{"compound": "HfSSe", "space_group": "P2/m", "system": "sheet, 4 layers", "method": "PBE+D3(BJ)", "energy of cleavage [J/m2]": 0.43}
{"compound": "monoclinic Sb4Se3Te3", "space_group": "Pm", "system": "sheet, 2 layers", "method": "PBE+D3(BJ)", "remark": "doubtful", "energy of cleavage [J/m2]": 0.42}